Compound, Case, Theory, Remark, Smallest bond length d(Ir–Ir) [Å], Longest Ir–Ir bond length [Å], Distance from surface Ir to the bonded Cl atom of the adsorbate [Å]
Ir(111) surface with a 1/4 ML (2×2) oxygen overlayer in fcc hollow sites, "surface Ir atom (bonded to 9 Ir, and to Cl of the adsorbate; 1.2 Å below the adsorbate-free surface's top heavy atom; one of 2 alike) beside reacted SiHCl3 (split into Cl2Si (on Ir and O), H (on O) and Cl (on Ir)), surface coverage 0.98 nm⁻²", r²SCAN+rVV10, other products may be lower, 2.70, 2.76, 2.36